vacancy-compensated Er-doped Pca2₁ HfO$_{2}$, Er on 6.25% of cation sites and vacancies on 1.56% of O sites, biaxially strained (0%) (001) film, single Hf$_{30}$Er$_{2}$O$_{63}$ SQS, coherent polarization reversal by exchange of the polar and nonpolar spacer layers by DFT (LDA) (remark: not checked against measurements) => energy of the reversed state relative to the start, with the dopants left in place 17.2 meV per formula unit, spontaneous polarization (half the charge switched along c) 51.8 μC/cm²
vacancy-compensated In-doped Pca2₁ ZrO$_{2}$, In on 6.25% of cation sites and vacancies on 1.56% of O sites, +2% biaxially strained (111) film, disorder represented by a single Zr$_{30}$In$_{2}$O$_{63}$ SQS, concerted polarization flip along the tetragonal pathway by DFT (LDA) (remark: not checked against measurements) => energy of the reversed state relative to the start, with the dopants left in place -3.6 meV per formula unit, spontaneous polarization (half the charge switched along c) 47.3 μC/cm²
Sr,Mo-codoped polar orthorhombic ZrO$_{2}$ (Pca2₁) with 6.25% Sr and 6.25% Mo on the cation sites, zero stress, one Zr$_{28}$Sr$_{2}$Mo$_{2}$O$_{64}$ SQS supercell, coherent switching path through the t-phase by DFT-r2SCAN (remark: not checked against measurements) => energy of the reversed state relative to the start, with the dopants left in place -12.4 meV per formula unit, spontaneous polarization (half the charge switched along c) 38.7 μC/cm²
Mg-doped, O-deficient Pca2_1 HfO$_{2}$ with Mg on 3.12% of cation sites and O vacancies on 1.56% (charge-compensating) plus 1.56% (uncompensated) of the O sites, stress-free cell, one SQS of composition Hf$_{31}$MgO$_{62}$, uniform +P to -P reversal, polar ↔ spacer layers by r2SCAN+rVV10 (remark: not checked against measurements) => energy of the reversed state relative to the start, with the dopants left in place 25.0 meV per formula unit, spontaneous polarization (half the charge switched along c) 51.1 μC/cm²
O-deficient orthorhombic Pca2_1 ZrO$_{2}$ with uncompensated vacancies on 3.12% of the O sites, Zr$_{32}$O$_{62}$ supercell of a (001) film at +2% biaxial strain, uniform switching path through the tetragonal structure by DFT (LDA) (remark: not checked against measurements; an electronic state is unsure; the tetragonal structure is distorted) => energy of the reversed state relative to the start, with the dopants left in place 0.3 meV per formula unit
polar o-Hf$_{0.5}$Zr$_{0.5}$O$_{2}$ co-doped with cation-site Sc (3.12%) and anion-site F (1.56%), stress-free cell, one SQS of composition Zr$_{16}$Hf$_{15}$ScO$_{63}$F, uniform +P to -P reversal, polar ↔ spacer layers by DFT-PBEsol (remark: not checked against measurements) => energy of the reversed state relative to the start, with the dopants left in place 16.6 meV per formula unit, spontaneous polarization (half the charge switched along c) 53.3 μC/cm²
o-Hf$_{0.5}$Zr$_{0.5}$O$_{2}$ (Pca2_1) anion-codoped with N (1.56% of the anion sites) and F (1.56% of the anion sites), stress-free cell, one SQS of composition Hf$_{16}$Zr$_{16}$O$_{62}$NF, uniform +P to -P reversal, polar ↔ spacer layers by DFT-r2SCAN (remark: not checked against measurements) => energy of the reversed state relative to the start, with the dopants left in place 24.9 meV per formula unit, spontaneous polarization (half the charge switched along c) 50.9 μC/cm²
polar orthorhombic (Pca21) HfO2 with Y on 3.12% of the cation sites and V on 3.12% of the cation sites, stress-free, one quasi-random Hf30YVO64 cell, uniform polarization reversal with the polar and spacer layers swapping roles by DFT-PBEsol (remark: not checked against measurements) => energy of the reversed state relative to the start, with the dopants left in place -0.7 meV per formula unit, spontaneous polarization (half the charge switched along c) 50.5 μC/cm²
polar orthorhombic (Pca21) Hf$_{0.5}$Zr$_{0.5}$O$_{2}$ with S on 6.25% of the anion sites, zero stress, one Hf$_{16}$Zr$_{16}$O$_{60}$S$_{4}$ SQS supercell, coherent switching path through the t-phase by DFT (LDA) (remark: not checked against measurements; the tetragonal structure is no minimum here, so the path may pass by others) => energy of the reversed state relative to the start, with the dopants left in place -0.1 meV per formula unit, spontaneous polarization (half the charge switched along c) 67.8 μC/cm²
Ce-alloyed polar Pca2₁ HfO$_{2}$ with Ce on 12.5% of cation sites, biaxially strained (0%) (111) film, single Hf$_{28}$Ce$_{4}$O$_{64}$ SQS, coherent polarization reversal by exchange of the polar and nonpolar spacer layers by DFT-r2SCAN (remark: not checked against measurements) => energy of the reversed state relative to the start, with the dopants left in place 6.2 meV per formula unit, spontaneous polarization (half the charge switched along c) 46.6 μC/cm²
Sn-alloyed polar Pca2₁ Hf$_{0.5}$Zr$_{0.5}$O$_{2}$ with Sn on 6.25% of cation sites, biaxially strained (+2%) (111) film, single Hf$_{15}$Zr$_{15}$Sn$_{2}$O$_{64}$ SQS, coherent polarization reversal by exchange of the polar and nonpolar spacer layers by DFT (LDA) (remark: not checked against measurements) => energy of the reversed state relative to the start, with the dopants left in place 0.5 meV per formula unit, spontaneous polarization (half the charge switched along c) 49.2 μC/cm²
vacancy-compensated Mg-doped Pca2₁ Hf$_{0.5}$Zr$_{0.5}$O$_{2}$, Mg on 3.12% of cation sites and vacancies on 1.56% of O sites, +3% biaxially strained (001) film, disorder represented by a single Zr$_{16}$Hf$_{15}$MgO$_{63}$ SQS, concerted polarization flip along the tetragonal pathway by DFT (LDA) (remark: not checked against measurements; the tetragonal structure is no minimum here, so the path may pass by others) => energy of the reversed state relative to the start, with the dopants left in place 9.0 meV per formula unit, spontaneous polarization (half the charge switched along c) 43.0 μC/cm²